Calculated properties

| formula | space group | system | theory | remark | result |
|---|---|---|---|---|---|
| HfSiO4 | I41/amd | F on O's site next to a vacancy of O, charge +1, atom: F with 1 Si at 1.79 Å and 2 Hf at 2.25 to 2.46 Å, part of the defect | PBEsol ΔSCF on r2SCAN geometries | such values missed their lab check, which had only other elements | core-level F 1s binding-energy shift (relative to F on O's site at charge +1) -1.11 eV |
| an O vacancy holding two H in amorphous InGaZnO4 of low density (4.75 g/cm³) | - | mean over sites | HSE06 | a learned potential made the glass; not checked against measurements; a larger cell would probably lower r2SCAN's barrier at some sites | lowest single-hop barrier (charge 0, from two H on metals to H2) 1.32 eV; lowest single-hop barrier (charge 0, from two H on metals to one H on metal and a hydroxyl) 1.38 eV |